Simulation summary

crystal; space group; case; method; remark; result
PtPdSi4; No. 123; pressure: 5 GPa; r²SCAN; without LO-TO splitting; highest zone-center phonon 404 cm-1
W3Mo3Al2C4; No. 164; -; SOGGA; -; volume 12.2 Å³/atom
TaNb6Pd; No. 200; -; r2SCAN+SOC; -; density of states within about 0.2 eV of the Fermi level 1.321 states/eV per atom
InGa4PAs4; R3m; -; r²SCAN; -; electron effective mass 0.05 m_e
NaCs4NBr2; No. 166; -; r²SCAN; -; formation energy -0.68 eV/atom
YPb2; No. 63; ε_biax = -1.5% in the (100) plane; GGA-PBEsol; -; "density of states within about 0.2 eV of the Fermi level 0.518 states/eV per atom; energy relative to the unstrained cell 3.748 meV/atom; mean in-plane stress, positive in tension -1.346 GPa"
BaZrAs2O8; No. 164; -; HSE; -; calculated smallest direct gap 5.694 eV
CdRhNiTl; No. 216; -; MACE-MPA-0 (machine-learned potential); -; volume 16.7 Å³/atom